{"compound": "the gas-phase silylation MoCl4 + SiH4 → Mo(SiH3)Cl3 + HCl", "method": "CCSD(T)//ωB97X-D3(BJ)", "remark": "not checked against measurements; its basis overbinds saddles with such heavy atoms, so the barrier is probably too low", "enthalpy barrier at 298 K with respect to the free reactants on the triplet potential energy surface [kJ/mol]": 130.5}
{"compound": "gas-phase reaction Ti(OtBu)4 + NH3 → Ti(NH2)(OtBu)3 + tBuOH", "method": "PBE0-D3(BJ)", "remark": "not checked against measurements; the saddle lies below the separated products; the barrier from the reactants' complex may be much higher", "single-step enthalpy barrier at 298 K from separated reactants [kJ/mol]": 60.6, "ΔS_act at 298 K, 1 bar (one step, reactants at infinite separation) [J/(mol K)]": -177}
{"compound": "vapor-phase conversion of Ru(C6H6) into RuH(C6H6)(NH2) via NH3 oxidative addition", "method": "CCSD(T)//ωB97X-D3(BJ) (ωB97X-V for some structures)", "remark": "the same calculation in ωB97M-V missed its lab check on activation energies; its basis overbinds saddles with such heavy atoms, so the barrier is probably too low", "enthalpy barrier at 298 K with respect to the free reactants on the triplet potential energy surface [kJ/mol]": -1.6}
{"compound": "gas-phase reaction Ru(dmbd)(CO)2 + cyclo[NHSiH2NHSiH2] → RuH(cyclo[NSiH2NHSiH2])(dmbd)(CO)2", "system": "second reactant: a molecular model of a silazane ring of two Si; surface modeled: silicon nitride; dmbd: 2,3-dimethylbutadiene", "method": "PBE0-D3(BJ)//ωB97X-D3(BJ)", "remark": "not checked against measurements; a structure keeps a stray imaginary mode; part of the path wasn't followed, so the barrier may be higher", "activation enthalpy at 298 K relative to the separated reactants on the singlet surface [kJ/mol]": 59.9}
{"compound": "gas-phase oxidative addition Ir(C2H4)(acac) + NH3 → IrH(C2H4)(acac)(NH2)", "system": "acac: acetylacetonate", "method": "ωB97M-V//ωB97X-D3(BJ)", "remark": "this method missed its lab check on activation energies", "activation enthalpy at 298 K relative to the separated reactants on the singlet surface [kJ/mol]": -54.3}
{"compound": "gas-phase reaction GeH4 + NH3 → GeH3(NH2) + H2", "method": "PBE0-D3(BJ)", "remark": "not checked against measurements; the barrier from the reactants' complex may be much higher", "single-step enthalpy barrier at 298 K from separated reactants [kJ/mol]": 197.5, "ΔS_act at 298 K, 1 bar (one step, reactants at infinite separation) [J/(mol K)]": -125}
{"compound": "gas-phase oxidative addition Ru(PhEt) + NH3 → RuH(PhEt)(NH2)", "system": "PhEt: ethylbenzene", "method": "r2SCAN-D4//ωB97X-D3(BJ) (ωB97X-V for some structures)", "remark": "the same calculation in ωB97M-V missed its lab check on activation energies", "activation enthalpy at 298 K relative to the separated reactants on the singlet surface [kJ/mol]": -12.6}
{"compound": "Cu + SiH3I product channel of the gas-phase CuI + SiH3 reaction", "method": "PW6B95-D3(BJ)//ωB97X-D3(BJ)", "remark": "the same calculation in ωB97M-V missed its lab check on activation energies; the saddle lies below the separated products", "enthalpy of the doublet transition state relative to the separated reactants at 298 K [kJ/mol]": -56.7}
{"compound": "the gas-phase addition OsO4 + H2 → OsH(O)3(OH)", "method": "PBE0-D3(BJ)//ωB97X-D3(BJ)", "remark": "not checked against measurements", "activation enthalpy at 298 K relative to the separated reactants on the singlet surface [kJ/mol]": 214.1}
{"compound": "gas-phase reaction NbHF4 → NbF3 + HF", "method": "ωB97M(2)//PBE0-D3(BJ)", "remark": "not checked against measurements; the products need a change of spin", "ΔH^‡(298 K), single step [kJ/mol]": 223.3}
{"compound": "gas-phase reaction MoO2Br2 + HOSiH2OSiH2OH → MoO(OSiH2OSiH2OH)(OH)Br2", "system": "second reactant: a molecular model of a pair of neighbouring silanols; surface modeled: silica", "method": "r2SCAN-D4//ωB97X-D3(BJ)", "remark": "not checked against measurements; a proton relay through the neighboring OH wasn't searched, and can be far lower; another of the model's groups binds in the highest saddle, which may lie too low", "activation enthalpy at 298 K relative to the separated reactants on the singlet surface [kJ/mol]": 21.7}
{"compound": "reaction HfCl4(g) + SiHCl3(g) → Hf(SiCl3)Cl3(g) + HCl(g)", "method": "r2SCAN-D4//ωB97X-D3(BJ)", "remark": "not checked against measurements; the saddle lies below the separated products", "activation enthalpy at 298 K relative to the separated reactants on the singlet surface [kJ/mol]": 184.1}
{"compound": "gas-phase reaction Co(MeCp)(cod) + H2 → CoH(cod) + MeCpH", "system": "cod: 1,5-cyclooctadiene", "method": "ωB97M(2)//PBE0-D3(BJ)", "remark": "not checked against measurements; the saddle lies below the separated products; far from the other functionals; the products need a change of spin; oxidative addition wasn't searched", "single-step enthalpy barrier at 298 K from separated reactants [kJ/mol]": 317.8}
{"compound": "ligand-exchange pathway from MoO2Br2 + SiH(CH3)3 to MoH(O)2Br + SiBr(CH3)3 in the gas phase", "method": "ωB97M-V//ωB97X-D3(BJ)", "remark": "not checked against measurements", "activation enthalpy at 298 K relative to the separated reactants on the singlet surface [kJ/mol]": 76.5}
{"compound": "gas-phase reaction ZrCp2(NMe2)2 → ZrCp2H(NMe2) + MeN=CH2", "method": "ωB97M-V//PBE0-D3(BJ)", "remark": "not checked against measurements", "ΔH^‡(298 K), single step [kJ/mol]": 198.8, "Gibbs free energy of activation at 298 K and 1 bar (one step) [kJ/mol]": 201, "Gibbs free energy of activation at 500 K and 1 bar (one step) [kJ/mol]": 202, "Gibbs free energy of activation at 700 K and 1 bar (one step) [kJ/mol]": 205}
{"compound": "the gas-phase abstraction Ru(chd)(CO)3 + OH → Ru(cyclo[CH2CHCHCHCHCH])(CO)3 + H2O", "system": "chd: 1,3-cyclohexadiene", "method": "PW6B95-D3(BJ)//ωB97X-D3(BJ)", "remark": "the same calculation in ωB97M-V missed its lab check on activation energies", "enthalpy of the doublet transition state relative to the separated reactants at 298 K [kJ/mol]": -17.7}
{"compound": "the gas-phase silylation AlH(CH3)2 + Si2H6 → AlH(SiH3)(CH3) + SiH3CH3", "method": "PW6B95-D3(BJ)//ωB97X-D3(BJ)", "remark": "not checked against measurements", "activation enthalpy at 298 K relative to the separated reactants on the singlet surface [kJ/mol]": 112.5}
{"compound": "gas-phase reaction MoCp(allyl)(CO)2 + H2 → Mo(allyl)H(CO)2 + CpH", "method": "PBE0-D3(BJ)", "remark": "not checked against measurements; the saddle lies below the separated products; oxidative addition wasn't searched", "single-step enthalpy barrier at 298 K from separated reactants [kJ/mol]": 219.2, "ΔS_act at 298 K, 1 bar (one step, reactants at infinite separation) [J/(mol K)]": -104}
{"compound": "gas-phase reaction SnBr4 + H2S → SnBr3(SH) + HBr", "method": "ωB97M-V//PBE0-D3(BJ)", "remark": "not checked against measurements; the barrier from the reactants' complex may be much higher", "single-step enthalpy barrier at 298 K from separated reactants [kJ/mol]": 90.0, "activation Gibbs energy ΔG‡ at 298 K and 1 bar for a single step, with separated reactants as the zero of energy [kJ/mol]": 131, "activation Gibbs energy ΔG‡ at 500 K and 1 bar for a single step, with separated reactants as the zero of energy [kJ/mol]": 159, "activation Gibbs energy ΔG‡ at 700 K and 1 bar for a single step, with separated reactants as the zero of energy [kJ/mol]": 186}
{"compound": "the gas-phase reaction cyclo[CH(SiCl3)CHCHCHCH] → cyclo[C(SiCl2)CHCHCHCH] + HCl", "method": "RPBE//PBE0-D3(BJ)", "remark": "the same calculation in ωB97M-V missed its lab check on main-group barriers", "ΔH‡_298 (single step) [kJ/mol]": 251.1}
{"compound": "gas-phase reaction PF3 + NH3 → PF2(NH2) + HF", "method": "PBE0-D3(BJ)", "remark": "not checked against measurements; the barrier from the reactants' complex may be much higher", "single-step enthalpy barrier at 298 K from separated reactants [kJ/mol]": 97.5, "ΔS_act at 298 K, 1 bar (one step, reactants at infinite separation) [J/(mol K)]": -144}
{"compound": "vapor-phase conversion of CuCl into CuH(CH3)Cl via CH4 oxidative addition", "method": "CCSD(T)//ωB97X-D3(BJ)", "remark": "the same calculation in ωB97M-V missed its lab check on activation energies; a large T1 diagnostic; its basis overbinds saddles with such heavy atoms, so the barrier is probably too low", "enthalpy barrier at 298 K with respect to the free reactants on the triplet potential energy surface [kJ/mol]": 345.8}
{"compound": "the gas-phase reaction SnMe3(NEtMe) → SnHMe3 + MeN=CHMe", "method": "CCSD(T)//PBE0-D3(BJ)", "remark": "not checked against measurements", "ΔH^‡(298 K), single step [kJ/mol]": 245.9}
{"compound": "gas-phase reaction SiMe2(NMe2)2 + NH3 → SiMe(NH2)(NMe2)2 + CH4", "method": "ωB97M-V//PBE0-D3(BJ)", "remark": "not checked against measurements; the barrier from the reactants' complex may be much higher", "single-step enthalpy barrier at 298 K from separated reactants [kJ/mol]": 215.3, "activation Gibbs energy ΔG‡ at 298 K and 1 bar for a single step, with separated reactants as the zero of energy [kJ/mol]": 264, "activation Gibbs energy ΔG‡ at 500 K and 1 bar for a single step, with separated reactants as the zero of energy [kJ/mol]": 296, "activation Gibbs energy ΔG‡ at 700 K and 1 bar for a single step, with separated reactants as the zero of energy [kJ/mol]": 328}
{"compound": "gas-phase reaction PdCp(allyl) + H2 → PdCpH + propene", "method": "r2SCAN-D4//PBE0-D3(BJ)", "remark": "not checked against measurements; the saddle lies below the separated products; oxidative addition wasn't searched", "single-step enthalpy barrier at 298 K from separated reactants [kJ/mol]": 116.5}
{"compound": "reaction SiCl(CH3)3(g) + SiH4(g) → CH3Si(CH3)2SiH3(g) + HCl(g)", "method": "CCSD(T)//ωB97X-D3(BJ)", "remark": "not checked against measurements", "activation enthalpy at 298 K relative to the separated reactants on the singlet surface [kJ/mol]": 254.5}
{"compound": "gas-phase reaction Cu(OiPr) → Cu(OH) + propene", "method": "r2SCAN-D4//ωB97M-V", "remark": "not checked against measurements", "ΔH^‡(298 K), single step [kJ/mol]": 199.3}
{"compound": "gas-phase reaction HfCp(NMe2)3 + NH3 → Hf(NH2)(NMe2)3 + CpH", "method": "CCSD(T)//PBE0-D3(BJ)", "remark": "not checked against measurements; the barrier from the reactants' complex may be much higher", "single-step enthalpy barrier at 298 K from separated reactants [kJ/mol]": 129.2}
{"compound": "gas-phase reaction TaH5 + H2O → TaH4(OH) + H2", "method": "ωB97M-V//PBE0-D3(BJ)", "remark": "not checked against measurements; the reactants first form a complex; the barrier from the reactants' complex may be much higher", "single-step enthalpy barrier at 298 K from separated reactants [kJ/mol]": -39.6, "activation Gibbs energy ΔG‡ at 298 K and 1 bar for a single step, with separated reactants as the zero of energy [kJ/mol]": 4, "activation Gibbs energy ΔG‡ at 500 K and 1 bar for a single step, with separated reactants as the zero of energy [kJ/mol]": 33, "activation Gibbs energy ΔG‡ at 700 K and 1 bar for a single step, with separated reactants as the zero of energy [kJ/mol]": 63}
{"compound": "gas-phase oxygen transfer RhCp + N2O → RhOCp + N2", "method": "ωB97M-V//ωB97X-D3(BJ)", "remark": "this method missed its lab check on activation energies", "enthalpy barrier at 298 K with respect to the free reactants on the triplet potential energy surface [kJ/mol]": -28.6}
{"compound": "gas-phase reaction BiH2(OMe) → BiH + MeOH", "method": "ωB97M(2)//PBE0-D3(BJ)", "remark": "not checked against measurements; the products need a change of spin", "ΔH^‡(298 K), single step [kJ/mol]": 150.5}
{"compound": "gas-phase reaction CH3CH2OH + cyclo[NHSiH2NHSiH2] → CH3CH2OSiH2NHSiH2NH2", "system": "second reactant: a molecular model of a silazane ring of two Si; surface modeled: silicon nitride", "method": "PBE0-D3(BJ)//ωB97X-D3(BJ)", "remark": "not checked against measurements; a structure keeps a stray imaginary mode", "activation enthalpy at 298 K relative to the separated reactants on the singlet surface [kJ/mol]": 23.5}